a (100)-oriented ordered GaP0.8Sb0.2 surface in Imm2, no. 44 (4.0 Å thick film) was studied in HSE06@PBE, where its E_vac − E_CBM equals 3.49 eV.